{"compound": "TiGeSi", "space_group": "Cmcm", "system": "(010) surface, sites: 1", "method": "RPA, on RPBE's structures", "adsorption energy of H in the RPA [eV]": 0.14}
{"compound": "Rb2MgZnF6", "space_group": "P4/mmm", "method": "DFT-HSE06", "computed least direct gap [eV]": 8.16, "computed band gap with spin-orbit coupling [eV]": 7.66}
{"compound": "Ag8Hg4NiGe3O16", "space_group": "P1", "system": "(011) surface", "method": "DFT-r2SCAN", "surface energy [J/m2]": 0.36}
{"compound": "AgZn2InS4", "space_group": "I-42m", "method": "HSE06 with spin-orbit coupling", "computed band gap [eV]": 2.20, "observed": "Ag0.5In0.5ZnS2 (alloy): optical gap 1.95 eV (solid solution of ZnS and AgInS2)"}
{"compound": "Sc6Cu2O", "space_group": "P2_1/c", "system": "(10-2) surface", "method": "DFT-r2SCAN", "surface energy [J/m2]": 1.68}
{"compound": "LaMnO(AsO4)", "space_group": "P-1", "method": "DFT-HSE06", "computed least direct gap [eV]": 3.62, "computed band gap with spin-orbit coupling [eV]": 3.57}
{"compound": "InGa24Al7N32", "space_group": "P1", "method": "r2SCANh", "computed band gap [eV]": 3.50}
{"compound": "Ba3SrTi4O12", "space_group": "I4mm", "system": "(310) surface", "method": "r2SCAN+rVV10", "remark": "a learned potential puts a cut that couldn't be used 0.13 J/m² lower", "semilocal electron affinity [eV]": 3.59, "semilocal ionisation energy [eV]": 5.83}
{"compound": "NaCl-type GdO", "system": "(100) surface", "method": "DFT-r2SCAN", "work function [eV]": 2.79}
{"compound": "Ca16Sn15AsO48", "space_group": "P-1", "method": "r2SCANh", "volume [Å³/atom]": 12.2}
{"compound": "Ba8Sr7Bi8MgIn8O48", "space_group": "P1", "method": "B3LYP", "volume [Å³/atom]": 15.0}
{"compound": "Ag8Hg4Ge3TaTe8S8", "space_group": "C2", "method": "r2SCAN+rVV10", "magnetic moment [μB/atom]": 0.00}
{"compound": "BaSr2MgSi2O8", "space_group": "P-3m1", "method": "DFT-HSE06", "least vertical distance from the electrons' band to the next, near its edge, in HSE06, up to 5 eV [eV]": 0.60}
{"compound": "Sr2Nb2O7", "space_group": "Cmc21", "method": "DD-RSH-CAM with spin-orbit coupling", "computed excess of the least direct gap over the band gap by DD-RSH-CAM [eV]": 0.22}
{"compound": "Ca3AuN", "space_group": "Pnma", "method": "DFT-HSE06", "computed band gap [eV]": 0.00}
{"compound": "Y3GeN2", "space_group": "P6_3/mmc", "method": "DFT-HSE06", "computed band gap [eV]": 0.00}
{"compound": "SrGaAlS4", "space_group": "Fddd", "method": "an estimate of Ce³⁺'s light (r2SCAN+U ΔSCF and a learned potential's force constants)", "estimated Stokes shift of Ce³⁺ [eV]": 0.09, "estimated width of each of Ce³⁺'s two emission bands at 300 K [meV]": 119}
{"compound": "Ti6Sn2N", "space_group": "P-3m1", "system": "(21-30) surface", "method": "DFT-r2SCAN", "work function [eV]": 3.78}
{"compound": "MgIrO4", "space_group": "P2/c", "system": "neutral Vac_{O} center", "method": "DFT-PBEsol", "change of the net moment by a vacancy [μB]": 0.29}
{"compound": "Zr7Pd16InGa8", "space_group": "Fm-3m", "method": "DFT-PBEsol", "bulk modulus [GPa]": 162}
{"compound": "MnIr8", "space_group": "I4/mmm", "system": "neutral Vac_{Mn} center", "method": "DFT-r2SCAN", "change of the net moment by a vacancy [μB]": -2.54}
{"compound": "Dy2CdS4", "space_group": "Fd-3m", "method": "r2SCAN+rVV10", "bulk modulus [GPa]": 72}
{"compound": "ZnBeGe2N4", "space_group": "Pc", "method": "r2SCAN+rVV10", "volume [Å³/atom]": 10.2}
{"compound": "α-CsSO2F", "method": "DFT-HSE06", "computed least direct gap [eV]": 6.16, "computed band gap with spin-orbit coupling [eV]": 6.14}